Computed values

Within LAK on r2SCAN geometries, a Zn atom (bonded to 4 O; 2.94 Å from the defect) at an O vacancy holding two H (charge 0; as two H on metals; the missing O was bonded to 3 Ga; nearest metals Ga at 1.7 Å, Ga at 1.9 Å, Ga at 2.0 Å, Ga at 3.2 Å and Zn at 3.2 Å) in amorphous Ga-Zn oxide (Ga:Zn = 5:1) (remark: such values missed their lab check; a learned potential made the glass; includes a lasting rearrangement of the glass) is found to have a zinc-67 quadrupolar coupling C_Q of -13.4 MHz. SiMe3(NMe2) adsorbed on bare rutile GeO2(110) (coverage 0.93 per nm², intact) was studied in rev-vdW-DF2//r2SCAN+rVV10 (remark: not checked against measurements; depends on the slab's thickness; at best metastable, as a reacted form is lower in r2SCAN+rVV10), where its adsorption energy E$_{ads}$ (negative = exothermic) equals -1.07 eV. the aqueous conversion of [Co(H3SiO4)(OH)(H2O)4]⁺ (octahedral, singlet, ligand bound by 1 O, protonated at O ×3) to [Co(H3SiO4)(OH)(H2O)4]⁺ (octahedral, quintet, ligand bound by 1 O, protonated at O ×3) (ligand, in any protonation state: silicate) was studied in ωB97M-V/SMD//B3LYP-D4 with 12 explicit outer waters and a learned potential's vibrations (remark: not checked against measurements; unsure by about 10 kJ/mol), where its ΔG°(25 °C) equals 16.0 kJ mol⁻¹. An In atom (neighbours O at 2.08, 2.09, 2.14 and 2.15 Å; nearest metal Ga at 3.04 Å; 1.94 Å from the defect) at an O vacancy with one H 3.3 Å away (charge 0; as H on metal; the missing O was bonded to 1 Ga and 3 Zn; the metals nearest to the vacant site are Ga at 1.7 Å, In at 1.9 Å, Zn at 2.2 Å, Ga at 3.3 Å and In at 3.8 Å) in a-In–Ga–Zn–O with cation ratio In:Ga:Zn = 3:2:1 was studied in DFT-r2SCAN (remark: not checked against measurements; a learned potential made the glass; this method's Ga and In couplings were 30 to 70% too small in two measured radicals; the isotropic part lacks core polarization; this form is never the stable one in HSE06), where its isotropic part of the ¹¹⁵In hyperfine tensor equals 1551 MHz, its ¹¹⁵In hyperfine coupling tensor principal component (smallest in magnitude) equals 1491 MHz, its ¹¹⁵In HFCC (intermediate-magnitude principal component) equals 1497 MHz and its principal ¹¹⁵In hyperfine coupling constant of greatest magnitude equals 1665 MHz. The band of the O-H stretch of hydrogen-bonded OH bonded to two Hf (the higher in wavenumber of 2 such; one mode per cell) at the reacting site after the step N-H* + MoO2Cl2 → N-MoO2Cl* + HCl on aminated m-HfO$_{2}$(001) (bridging NH$_{2}$: 3.8 nm⁻², bridging OH: 3.8 nm⁻²) (cell covering 1.1 square nanometres) was studied in DFT-PBEsol (remark: not checked against measurements; the product may have lower forms), where its surface-normal component of the infrared intensity per cell equals 0.7 km/mol. Within DFT-r2SCAN, the Co$_{\mathrm{i}}$ defect in Aurivillius-phase SrBi$_{2}$Ta$_{2}$O$_{9}$ (space group Cmc2$_{1}$, #36) (remark: a lower state may be missing) is found to have a m$_{loc}$(Co), q = +4, PAW-sphere projection of 2.07 μB and a m$_{loc}$(Co), q = +3, PAW-sphere projection of 1.67 μB. The 13 O atoms (those within 4 Å of the defect) at interstitial H (charge -1; as H on metal; nearest metals Ga at 1.6 Å, Ga at 2.8 Å, Ga at 2.9 Å, Ga at 3.0 Å and Ga at 3.2 Å) in Ga$_{2}$O$_{3}$ in the amorphous state was studied in DFT-r2SCAN (remark: not checked against measurements; a learned potential made the glass; usually not the lowest form at this charge; without the cell's charged background, about 0.2 eV higher per unit of positive charge), where its average initial-state O 1s core-level binding energy shift relative to the same atoms in the defect-free structure equals -0.26 eV. Nb interstitial in a-TiN (inserted into the largest voids, then relaxed, average over sites) was studied in DFT-r2SCAN (remark: this method missed its lab check; a learned potential made the glass; the glass settled further at some sites; some hops don't start from their lowest state; single hops understate the barrier to diffusion), where its smallest single-jump activation barrier equals 2.36 eV and its solution energy at the saddle point of the lowest-barrier hop, relative to bulk Nb equals 2.72 eV. Within DFT-PBEsol, wurtzite-type Al$_{0.75}$Sc$_{0.25}$N with calcium substituted on 8.33% and hafnium on 8.33% of the cation sites (zero pressure, single Al$_{28}$Sc$_{12}$Hf$_{4}$Ca$_{4}$N$_{48}$ SQS realization, uniform (no nucleation or domain walls) switching through the layered hexagonal structure) (remark: not checked against measurements) is found to have an energy barrier for polarization reversal of 49.2 meV per formula unit, a reaction energy of polarization switching, E$_{final}$ − E$_{initial}$, without dopant rearrangement of 9.1 meV per formula unit and a P$_{sp}$ (half the switching charge along c) of 99.0 μC cm⁻². AlAs (F-43m) at 6.25% Si occupancy of the Al site (1.4×10²¹ Si atoms per cm³) (periodically repeated neutral dopants, lattice constants fixed at the undoped r2SCAN values, no SOC) was studied in HSE06 on r2SCAN geometries (remark: not checked against measurements; the Fermi level is uncertain), where its E$_{F}$ relative to the CB edge equals 0.431 eV. Within transition-state theory on rev-vdW-DF2//r2SCAN+rVV10, the etch step (*O)3Si(OH) + HF(g) + H2O(g) → (*O)3SiF + H2O(g) + H2O(g) (HF replacing OH, with H2O as the proton's relay) on hydroxylated α-cristobalite SiO$_{2}$(101) with 4.9 single silanols per nm² (simulation cell with a 1.63 nm² cross-section parallel to the surface) (remark: r2SCAN+rVV10 missed its lab check on barriers; a lower path may exist) is found to have a log10 of the surface reaction rate constant in s⁻¹ at 25 °C, from the adsorbed state of -7.6, a log10 of the surface reaction rate constant in s⁻¹ at 250 °C, from the adsorbed state of 1.8 and a log10 of the surface reaction rate constant in s⁻¹ at 600 °C, from the adsorbed state of 6.9. A Si atom (bonded to 1 O at 1.63 Å, 1 C at 1.86 Å and 2 Ge at 2.37 Å; bonded to the added C; 0.4 Å into the Si0.75Ge0.25 from the Si0.75Ge0.25/SiO2 interface at the channel's lower face) at a Si dangling bond (backed by two Ge and one O) with added CH3 (charge 0; 1.1 Å into the amorphous SiO2 from the Si0.75Ge0.25/SiO2 interface at the channel's lower face) in a stack of HfO$_{2}$/SiO$_{2}$ on s-Si$_{0.75}$Ge$_{0.25}$(001) (pseudomorphic to Si) was studied in PBEsol ΔSCF on HSE06 geometries (remark: atoms' shifts narrowly missed their lab check; one small model of the interface; the alloy is an ordered stand-in; the frozen core made Si's shifts 12% too large in test molecules), where its Si 2p core-level shift (CLS) from the mean binding energy inside the Si$_{0.75}$Ge$_{0.25}$ in the absence of the defect equals 0.88 eV, its Si 2p ΔBE (initial-state part, ref. mean BE inside Si$_{0.75}$Ge$_{0.25}$ without the defect) equals 0.33 eV and its Si 2p CLS, final-state term (zero at the mean line inside defect-free Si$_{0.75}$Ge$_{0.25}$) equals 0.55 eV. Within harmonic transition-state theory on r2SCAN+rVV10//rev-vdW-DF2, CH$_{3}$OH* → CH$_{3}$O* + H* on Ru(0001) already carrying 2.0 × 10¹⁴ CH$_{2}$CHCHCH$_{2}$/cm² (1.02 nm² of surface per periodic cell) (remark: the same calculation in rev-vdW-DF2 missed its lab check on clean surfaces' barriers) is found to have a log₁₀ of the forward rate constant k$_{f}$ (s⁻¹) at 200 °C of 9.0, a log₁₀ of the forward rate constant k$_{f}$ (s⁻¹) at 300 °C of 9.7, a log₁₀ of the forward rate constant k$_{f}$ (s⁻¹) at 400 °C of 10.1 and a log10 of the reverse rate constant in s⁻¹ at 300 °C, per site at unit coverages of 3.4. C trapped at a vacancy of N in Ta4N5 (space group I4/m) (the lowest of the inequivalent N sites, C next to 5 Ta, including the vacancy's formation, C taken from CH4 with release of H2, removed N referred to the pure element) was studied in DFT-r2SCAN (remark: not checked against measurements), where its heat of solution without zero-point correction equals 2.58 eV and its ZPE-corrected solution energy equals 2.03 eV. Within rev-vdW-DF2//r2SCAN+rVV10, anatase TiO$_{2}$(001) after O-to-F exchange of 10.9 O atoms/nm² (2 F per O removed), starting from the clean surface (simulation cell with a 1.28 nm² cross-section parallel to the surface) (remark: a rebuilt layer, which a real surface needn't reach; the starting surface has a lower form) is found to have a ΔV$_{vac}$ relative to the unmodified surface, referenced to the bulk-like potential in the slab interior of 2.08 eV. A Ga atom (bonded to 4 O; 2.98 Å from the defect) at two interstitial H from a split H2 (charge 0; as one H on metal and a hydroxyl; the metals nearest to either H are In at 1.9 Å, Zn at 2.4 Å, Zn at 2.4 Å, Zn at 2.5 Å and Zn at 2.5 Å) in a-In–Ga–Zn–O with cation ratio In:Ga:Zn = 2:1:2 was studied in DFT-r2SCAN (remark: such values missed their lab check; a learned potential made the glass), where its ⁷¹Ga quadrupolar coupling constant C_Q equals 20.8 MHz and its electric field gradient asymmetry parameter equals 0.50. an O₂Si-back-bonded Si dangling bond near the SiO$_{2}$/Si(110) interface (1.4 Å into the amorphous SiO2 from interface 1, total charge 0, reaction: Si-Cl + H2O → Si-OH + HCl) was studied in DFT-HSE06 (remark: one path at one site in one model; a higher saddle may be missing; not checked against measurements), where its energy of the activated complex (ref. charge-neutral passivated site alone and free H$_{2}$O) equals 1.02 eV. O vacancy close to the Si(001)/HfSiO$_{4}$ interface (lower Si(001)/HfSiO$_{4}$ interface (no. 2), 4.4 Å into the amorphous HfSiO$_{4}$, site bonded to 1 Hf + 2 Si) was studied in DFT-HSE06 (remark: one site in one model), where its net magnetic moment (spin only) in charge state 0 equals 0.00 μB and its min. Si-Hf distance across vacancy (charge state 0) equals 2.79 Å. Within DFT-r2SCAN, GaSb (space group F-43m) (in shear on (110) along [001], other stresses relaxed) is found to have a stiffness of the softest long-wavelength acoustic mode at a shear strain of 28% of 3.4 GPa. Within PBEsol on rescaled r2SCAN geometries, argon trapped by the nitrogen vacancy in MoN (space group Pnma, #62) (Ar coordination: 6 Mo + 8 N) (remark: not checked against measurements; the small cell strains the interstitial, raising its energy) is found to have a vacancy trapping energy of interstitial argon neglecting zero-point energy (positive when trapping is favorable) of 4.03 eV and an E$_{b}$(Ar–vacancy) for interstitial Ar (positive = bound, incl. r²SCAN ZPE) of 4.02 eV. wurtzite Al0.75Sc0.25N with O on 6.25% of the anion sites and compensating vacancies on 2.08% of the cation sites ((0001) film at +2% biaxial strain, one quasi-random Al35Sc12N45O3 cell, uniform polarization reversal through the layered hexagonal structure) was studied in DFT-r2SCAN, where its P$_{sp}$ (half the switching charge along c) equals 101.6 μC cm⁻². Si–Si bond scission by HF$_{2}$⁻ in water for the silicon model cluster SiH$_{2}$(SiH$_{3}$)–SiH$_{3}$ (1 further explicit water, etchant at 1 mol/L, associative path) was studied in B3LYP-D4/C-PCM (remark: this method missed its lab check; with so few waters the barrier may be far off), where its rise in G at 25 °C evaluated between the same two points as the ωB97M-V barrier equals 121.1 kJ mol⁻¹. An O atom (bonded to 1 Ti at 1.97 Å and 2 Zr at 2.09 to 2.10 Å; 0.4 Å from the defect's centre; 2.0 Å into the amorphous ZrO2 from the electrode's outer plane) at an O vacancy (2.0 Å into the amorphous ZrO2 from the electrode's outer plane) in a stack of amorphous ZrO$_{2}$ film with TiN(001) top and bottom electrodes and 5.2 × 10¹⁴ cm⁻² of extra oxygen was studied in r2SCAN ΔSCF (remark: atoms' shifts narrowly missed their lab check; one small model of the interface; includes a wider rearrangement of the stack; atoms move off their sites; the defect has rebonded away from its first site), where its O 1s CLS vs. the same atom with the defect absent equals 0.79 eV. N on O's site next to interstitial H in cubic Y2O3 (space group Ia-3) (charge 0, C1 symmetry, local vibrational mode: the 3rd highest of 3, a bend or wag of H across its bond to N) was studied in DFT-r2SCAN, where its harmonic frequency ω equals 714 cm-1 and its harmonic vibrational frequency with the defect's ¹⁴N replaced by ¹⁵N equals 713 cm-1.